DFT results

We ran rev-vdW-DF2 on the elementary step *SiHF2 → *SiHF + *F on the Si/Ti-terminated (131) facet of TiSi2 (C54 structure, a < b < c) (remark: not checked against measurements) and found that its ΔE of reaction with adsorbates at infinite separation is -0.36 eV.
We ran rev-vdW-DF2 on CHC* dissociation to C2* + H* on the Al3Sc(111) surface exposing both Al and Sc (remark: not checked against measurements; the surface itself rearranges) and found that its ΔE of reaction with adsorbates at infinite separation is -0.21 eV.
We ran rev-vdW-DF2//r²SCAN+rVV10 on the etch step *TiF2 + HF(g) → *TiF2-F + H (on 1 F) (HF splitting its H-F bond) on fluorinated anatase TiO2(101), with 5.2 terminal F and 5.2 bridging F per nm² (lateral cell size: 1.16 nm²) (remark: not checked against measurements; other bonds change too; the product isn't quite the equation's) and found that its E(product) − E(separated reactants) is -0.15 eV.
We ran r²SCAN+rVV10//rev-vdW-DF2 on SiI3CH2CHCH2* ⟶ SiI2CH2CHCH2* + I* at the Ni-terminated (100) facet of δ-phase Ni2Si (lattice constants b < a < c) (remark: not checked against measurements) and found that its ΔE of reaction with adsorbates at infinite separation is -2.55 eV.
We ran rev-vdW-DF2//r²SCAN+rVV10 on the reaction O-H* + Hf(OtBu)4 → O-Hf(OtBu)3* + tBuOH (Hf(OtBu)4 = tetrakis(tert-butoxo)hafnium) at a full inhibitor layer of acetic acid (bound by AcOH + OH* → C2H3O2* + H2O; 6.7 per nm²), less one molecule per cell, on amorphous HfO2 surface bearing 6.7 OH groups per nm² (1.19 nm² periodic slab model) (remark: not checked against measurements; a surface atom is drawn up, over an unknown barrier; one patch of a glass that a learned potential made) and found that its reaction energy to the adsorbed products, relative to the separated reactants is -0.06 eV and its ΔEr for non-interacting reactants going to non-interacting products is 0.19 eV.
We ran rev-vdW-DF2//r²SCAN+rVV10 on the etch step (*Si)SiH3 + *Si-H → *Si-*Si + SiH4(g), where the two that stay were already bonded before the step (SiH4 leaving, with a neighbour's H; once the site has reacted with 2 H2) on dimer-reconstructed Si(100)-(2×1) surface with each dimer atom capped by one H (in-plane supercell area: 1.18 nm2) (remark: r2SCAN+rVV10 missed its lab check on desorption) and found that its energy change of reaction through to fully separated products is 1.60 eV.
When the reaction SiClN(C(CH3)(NCH(CH3)2))(CH(CH3)2)* → SiN(C(CH3)(NCH(CH3)2))(CH(CH3)2)* + Cl* on Si-terminated NiSi2(111) is calculated with r²SCAN+rVV10//rev-vdW-DF2 (remark: not checked against measurements), the ΔE of reaction with adsorbates at infinite separation is -0.30 eV.
When the reaction HfCpCl3 → Hf(C5H5)Cl2* + Cl* (HfCpCl3 = trichloro(cyclopentadienyl)hafnium) on pristine Ru(0001) (1.01 nm² periodic slab model) is calculated with optB88-vdW//r²SCAN+rVV10 (remark: not checked against measurements), the reaction energy to the adsorbed products, relative to the separated reactants is -2.60 eV.
We ran optB88-vdW//r²SCAN+rVV10 on the reaction O-H* + Mo(NMe2)4 → O-Mo(NMe2)3* + HNMe2 (Mo(NMe2)4 = tetrakis(dimethylamido)molybdenum) on Cu2O(100) with 5.6 bridging OH per nm² (a model of copper's native oxide) (1.43 nm² cell) (remark: not checked against measurements) and found that its reaction energy to the adsorbed products, relative to the separated reactants is -1.75 eV, its ΔEr for non-interacting reactants going to non-interacting products is -1.26 eV and its desorption energy of the gaseous by-product is 0.50 eV.
When *MoBr2 → *MoBr + *Br over Mo(110) is calculated with RPBE//rev-vdW-DF2 (remark: this method puts whole depositions too far uphill), the ΔE of reaction with adsorbates at infinite separation is -0.02 eV.
When the CH3CH* → CH3* + CH* step on Si-terminated RhSi(011), MnP prototype, with b < a < c is calculated with r²SCAN+rVV10//rev-vdW-DF2 (remark: not checked against measurements), the ΔE of reaction with adsorbates at infinite separation is 0.26 eV.
When *WOCl → *WO + *Cl over W(110) is calculated with r²SCAN+rVV10//rev-vdW-DF2 (remark: this method puts whole depositions too far uphill), the ΔE of reaction with adsorbates at infinite separation is 0.57 eV.
We ran rev-vdW-DF2//r²SCAN+rVV10 on the reaction OH* + aniline → NHPh* + H2O on amorphous InGaZnO4 surface bearing 6.9 OH groups per nm² (1.16 nm² periodic slab model) (remark: not checked against measurements; one patch of a glass that a learned potential made; the slab has a lower form) and found that its reaction energy to the adsorbed products, relative to the separated reactants is -0.55 eV.
We ran r²SCAN+rVV10//rev-vdW-DF2 on the surface reaction Al(C2H5)3F(ads) + TaF4(ads) → Al(C2H5)2F(ads) + Ta(C2H5)F4(ads) on Al-terminated Al3Ta(110) (remark: this method puts whole depositions too far uphill) and found that its ΔE of reaction with adsorbates at infinite separation is -0.64 eV.
When the reaction CH3CC* → CH2CC* + H* on Ni(111) is calculated with r²SCAN+rVV10//rev-vdW-DF2 (remark: not checked against measurements), the ΔE of reaction with adsorbates at infinite separation is 0.13 eV.
When the reaction MoNF* + H* → MoN* + HF* on Mo/N-terminated β-Mo2N(001) is calculated with optB88-vdW//rev-vdW-DF2 (remark: this method puts whole depositions too far uphill), the ΔE of reaction with adsorbates at infinite separation is 2.13 eV.